crystal, symmetry, case, functional, remark, result
bond scission of adsorbed CCHCHCHCHC that gives CCHCHCHCC* and H* on platinum (111), -, -, optB88-vdW//rev-vdW-DF2, the same calculation in rev-vdW-DF2 missed its lab check, activation energy from the adsorbed reactant 1.36 eV
GaF3(01-12) at its fivefold site, -, "ligand transfer F* + AlCl(CH3)2 → Cl* + AlF(CH3)2, which hands Cl to a top Ga atom (originally bonded to 5 F), 2.01 nm² cell", r²SCAN+rVV10, not checked against measurements, ΔE_min of the bound states found relative to the separated reactants -3.10 eV
HfSSe (Se-Hf-S from the bottom) on ZrS2 at an upper-layer sliding of 5/12 of the long cell diagonal from AbC CaB stacking, -, "in-plane positions lettered from the bottom up, anions as capitals, layers strained to match, AbC AbC corresponds to 1/3", r²SCAN+rVV10, not checked against measurements, total energy referenced to the AbC AbC stacking order 11.51 meV per unit cell; vdW gap d_vdW (atomic plane to atomic plane) 3.133 Å; electrostatic potential step Δφ across the slab (vacuum above minus below) 75.2 mV
α-quartz silicon(IV) oxide, -, "hydrogen-vacancy pair (H_i–V_Si), lowest-energy structure taken separately for each charge", DFT-r2SCAN, depends on the cell's size; not checked against measurements, charge-state transition level (0/−) referenced to the VBM 2.36 eV; pressure coefficient of ε(0/-1) − E_V -205 meV/GPa; pressure coefficient of the energy separation from the (0/-1) level up to the CBM 298 meV/GPa
amorphous InGaZnO_x (In/Ga/Zn molar ratio 1/4/1), -, "Ga atom (bonded to 4 O; 2.55 Å from the defect) at interstitial H (charge -1; as a hydroxyl; nearest metals Ga at 2.5 Å, Ga at 2.5 Å, Ga at 2.7 Å, Ga at 2.9 Å and Zn at 2.9 Å)", DFT-r2SCAN, "such values missed their lab check; a learned potential made the glass; metals trap two of the electrons, and in HSE06 such forms are almost never as stable as charge +1; includes a lasting rearrangement of the glass", ⁷¹Ga quadrupole coupling C_Q (eQV_zz/h) 18.8 MHz; η (EFG) 0.59
wurtzite aluminium nitride, -, "yttrium-hafnium pair (Y_Al–Hf_Al), lowest-energy structure taken separately for each charge", DFT-HSE06, not checked against measurements, "change in defect formation energy at -1.5% volumetric strain under hydrostatic deformation, charge state -1, Fermi level at the VBM 454 meV; change in defect formation energy at +1.5% volumetric strain under hydrostatic deformation, charge state -1, Fermi level at the VBM -445 meV; strain-induced shift in formation energy under -2% in-plane biaxial strain on (001), q = -1, E_F = E_VBM 1312 meV; strain-induced shift in formation energy under +2% in-plane biaxial strain on (001), q = -1, E_F = E_VBM -1351 meV; E_form(ε = -1%) − E_form(ε = 0), uniaxial σ ∥ [100], q = -1, E_F = E_V, lowest-energy orientation 236 meV; E_form(ε = +1%) − E_form(ε = 0), uniaxial σ ∥ [100], q = -1, E_F = E_V, lowest-energy orientation -253 meV"
amorphous In-Ga mixed oxide with a molar In-to-Ga ratio of 3:1, -, "In atom (bonded to 6 O; 3.07 Å from the defect) at interstitial H (charge +1; as a hydroxyl; nearest metals In at 2.5 Å, In at 2.7 Å, In at 2.9 Å, In at 3.0 Å and In at 3.1 Å)", DFT-r2SCAN, "such values missed their lab check, which had only other elements; a learned potential made the glass", ¹¹⁵In quadrupolar coupling constant C_Q 135 MHz; η (EFG) 0.56
amorphous InGaZnO_x (In/Ga/Zn molar ratio 1/2/1), -, "O atom (bonded to 3 Ga at 1.86 to 1.92 Å), defect-free, melt-quenched sample 8", r²SCAN with semicore states, such values missed their lab check; a learned potential made the glass, NQCC C_Q for ¹⁷O 4.47 MHz
SiHCl2 on Si-terminated tetragonal MoSi2(112) in the presence of preadsorbed chlorine (8.1 × 10¹⁴ atoms/cm²), -, periodic surface cell of 1.24 square nanometres, r²SCAN+rVV10//rev-vdW-DF2, the same calculation in rev-vdW-DF2 missed its lab check on clean surfaces; the surface itself rearranges; the layer rearranges into a lower form than its reference; the layer has a lower arrangement that the search missed; may include a further rebuilding of the surface, "energy of formation from HCl(g), SiH4(g) and H2(g) -0.92 eV"
rhombohedral YOF, R-3m, Au on Y's site, DFT-r2SCAN, -, QTAIM charge of the Au atom with the defect in the 0 charge state 1.20 e; QTAIM charge of the Au atom with the defect in the -1 charge state 0.82 e; QTAIM charge of the Au atom with the defect in the -2 charge state 0.37 e; QTAIM charge of the Au atom with the defect in the -4 charge state -0.65 e
Ge-substituted Hf0.75Zr0.25O2 with the tetragonal P42/nmc structure and an Ge cation fraction of 3.12%, -, "fully relaxed, single Hf23Zr8GeO64 SQS", HSE06 on r²SCAN+rVV10 geometries, not checked against measurements, calculated energy band gap (counting any defect levels) 6.08 eV
"HI adsorbate on RuSi(110) in the CsCl structure, terminated by both Ru and Si, carrying 5.1 preadsorbed I per nm²", -, periodic surface cell of 0.97 square nanometres, rev-vdW-DF2, -, "shortest I-Ru distance (adsorbate I, surface Ru) 2.77 Å; d(I–H) in the adsorbate 1.68 Å"
reaction of the F⁻ anion with TaO(OH)2–OTaO(OH)2 (model compound for Ta2O5) that cleaves the Ta–O linkage in water, -, "explicit solvation by 3 further H2O, 1 mol dm⁻³ etchant, mechanism in which the metal first coordinates the new ligand", ωB97M-V/SMD//B3LYP-D4, "this method missed its lab check; the change with temperature is unreliable; the metal has fewer neighbors than in many solids, so may react far more easily than its film; the metal may hold too few waters; ωB97M-V's barriers on metals are below measured ones; forms with a further bridge, which can be much lower, were left out", activation free energy at 80 °C (largest rise from the reactants or any earlier minimum) 62.4 kJ/mol; log10 of the Eyring rate constant per bond (s⁻¹) at 80 °C and 1 M etchant 3.6
V atom occupying an Ta site in amorphous Ru37Ta37N26, -, "mean across local environments, one per site", PBEsol on r²SCAN geometries, not checked against measurements; a learned potential made the glass; only 2 sites gave a value; sites were chosen for an easy hop of the host's atom, vacancy exchange barrier with a neighboring Ta vacancy 1.21 eV
V_O–2F complex near the interface of a-HfO2 on a-InGa3Zn2O8, -, "depth in a-InGa3Zn2O8 = 2.5 Å, relative to interface 1", DFT-HSE06, one site in one model; includes a wider rearrangement of the stack; a lower structure may be missing; not checked against measurements, "E_bind (>0 if bound) with respect to 2 separate F_i at 5.4 Å inside a-InGa3Zn2O8, E_F at the a-InGa3Zn2O8 valence-band maximum 2.10 eV; F binding energy, positive when bound, referenced to 2 separate F_i 5.4 Å into a-InGa3Zn2O8, E_F at mid-gap of a-InGa3Zn2O8 2.10 eV"
H2 coadsorbed with acac on Rh(211) (acac preadsorbed at 2.2 nm⁻²), -, "1.78 nm² cell, acac: acetylacetonate", RPBE//rev-vdW-DF2, "a rough estimate, and no saddle", "energy barrier for the molecule to penetrate the adlayer, relative to the gas phase 0.48 eV"